Calculated properties

Task: estimate the r²SCAN+rVV10 result for a dangling bond of C3≡Si• type near the SiO2/4H-SiC(1-100) interface (0.2 Å into the 4H-SiC from interface 1, total charge 0, reaction: Si• + H2O → Si-OH + H) (remark: one path at one site in one model; not checked against measurements).
Answer: initial-state energy relative to the isolated neutral dangling bond and gas-phase H2O -0.58 eV and transition-state energy relative to the isolated neutral dangling bond and gas-phase H2O 0.44 eV

Q: What does HISS give for Si• with Ge, O and Si back bonds near the interface of HfO2/SiO2 on Si0.75Ge0.25(001) coherently strained to Si (0.6 Å into the Si0.75Ge0.25 from interface 1, the upper (001) face of Si0.75Ge0.25 against SiO2, total charge 0, reaction: Si• + H2O → Si-OH + H) (remark: one path at one site in one model; the released atom ends up bonded, not free; an end point may not be fully relaxed; the path dips below its start; not checked against measurements)?
A: The initial-state energy relative to the isolated neutral dangling bond and gas-phase H2O is 0.03 eV.

Task: estimate the r²SCAN+rVV10 result for a Si dangling bond (backed by three Si, a model of the Pb1 centre) near the interface of model 2 of the SiO2/Si(001) interface (1.1 Å into the Si from interface 2, total charge 0, reaction: Si• + H2O → Si-OH + H) (remark: one path at one site in one model; the released atom ends up bonded, not free; not checked against measurements).
Answer: initial-state energy relative to the isolated neutral dangling bond and gas-phase H2O -0.21 eV, transition-state energy relative to the isolated neutral dangling bond and gas-phase H2O 0.62 eV and final-state energy, EFS, with the bare neutral dangling bond and H2O in the gas phase as the energy zero -0.09 eV

Task: estimate the r2SCAN result for a Si dangling bond (backed by two Si and one Ge, a model of the Pb1 centre) near the interface of SiO2 on Si0.5Ge0.5(001) strained to Si (1.0 Å into the Si0.5Ge0.5 from interface 1, total charge 0, reaction: Si• + H2O → Si-OH + H) (remark: one path at one site in one model; the released atom ends up bonded, not free; an end point may not be fully relaxed; not checked against measurements).
Answer: initial-state energy relative to the isolated neutral dangling bond and gas-phase H2O -0.33 eV and transition-state energy relative to the isolated neutral dangling bond and gas-phase H2O 1.43 eV